DFT results

[SCAN+rVV10] Al2SnSi3O11 (P1): electron effective mass m* = 0.69 m0
[HSEsol] Li2GaScO4 (I-4): electron effective mass m* = 0.52 m0
[r2SCAN meta-GGA] Cd6HgTe7 (R3m, no. 160): electron effective mass m* = 0.07 m0
[r2SCAN meta-GGA] CaCd3ZnTe5 (R3m): electron effective mass m* = 0.13 m0
[HSE06 hybrid DFT] GaAl2InAs2PSb (Pm, no. 6): electron effective mass m* = 0.09 m0
[TASK] BaAl2S4 (I422) (remark: doubtful): electron effective mass m* = 0.69 m0
[DFT-LDA] CsRb3Sb2F10 (Amm2, no. 38): electron effective mass m* = 1.31 m0
[GGA-PBEsol] Cd2GeSe4 (I-4): electron effective mass m* = 0.10 m0
[r²SCAN+rVV10] SrCdOSe (P63mc): electron effective mass m* = 0.21 m0
[r2SCAN meta-GGA] Cs2KOI (P4/mmm, no. 123): electron effective mass m* = 0.40 m0
[DFT-LDA] CsLiGeF6 (P312): electron effective mass m* = 0.61 m0
[r2SCAN meta-GGA] ZnCd3Al4As4O4 (P1, no. 1): electron effective mass m* = 0.15 m0
[r²SCAN+rVV10] Cd6SSe4Te (P3m1, no. 156): electron effective mass m* = 0.10 m0
[r2SCAN meta-GGA] Sc2S2Te (Immm, no. 71): electron effective mass m* = 0.71 m0
[WC] CaHgSe2 (R-3m, no. 166): electron effective mass m* = 0.08 m0
[r²SCAN+D3(BJ)-ATM] Ag2LuGaSe2Te2 (C2): electron effective mass m* = 0.22 m0
[GGA-PBEsol] TiMnSn2O8 (Immm, no. 71): electron effective mass m* = 0.42 m0
[TM] LaAlB2O6 (R-3, no. 148): electron effective mass m* = 3.48 m0
[r²SCAN-L] CaAgSeCl (R-3m): electron effective mass m* = 0.39 m0
[r2SCAN meta-GGA] Ca4PbTeSe4 (I4/m, no. 87): electron effective mass m* = 0.45 m0
[GGA-PBEsol] Ag3TaSe4 (P-43m): electron effective mass m* = 0.45 m0
[r²SCAN+rVV10] Zn3CdO8 (R-3) (remark: doubtful): electron effective mass m* = 1.38 m0
[GGA-PBEsol] Ga3AlP2Sb2 (Cmm2, no. 35) (remark: doubtful: the gap is so narrow that the bands may be inverted): electron effective mass m* = 0.06 m0
[GGA-PBEsol] Sn2Ta3SbO12 (P1, no. 1): electron effective mass m* = 0.85 m0
[PBEsol+D3(BJ)] BeCd4SeTe4 (R3m, no. 160): electron effective mass m* = 0.08 m0
[GGA-PBEsol] Ca2ZrSnN4 (P2/m, no. 10): electron effective mass m* = 0.40 m0
[DFT-LDA] Al3AsSb2 (Imm2, no. 44): electron effective mass m* = 0.35 m0
[mBJ] Al2B2PAs3 (Cm, no. 8): electron effective mass m* = 0.31 m0
[r2SCAN meta-GGA] Li2SiSe3 (Cc, no. 9) (remark: doubtful): electron effective mass m* = 1.24 m0
[r2SCAN meta-GGA] rock-salt NaBr (Fm-3m), +1% uniaxial strain along [110]: electron effective mass m* = 0.33 m0
[mTASK] Li2TlAs (Fm-3m): electron effective mass m* = 0.15 m0
[PBEsol+D3(BJ)] Cd3SbBr3 (Pm, no. 6): electron effective mass m* = 0.14 m0